{"formula": "single NbOI2-type layer of TaOClBr placed with Cl at the top and Br at the bottom", "case": "structure relaxed starting from a polar configuration", "xc": "DFT (LDA)", "remark": "the same calculation in r2SCAN+rVV10 missed its lab check; it has no polar well", "metal-site polar displacement along the M–O chains [Å]": 0.000}
{"formula": "NbOI2-structured monolayer ZrOF2", "case": "structure relaxed starting from a polar configuration", "xc": "DFT-r2SCAN", "remark": "the same calculation in r2SCAN+rVV10 missed its lab check; it has no polar well", "metal-site polar displacement along the M–O chains [Å]": 0.000}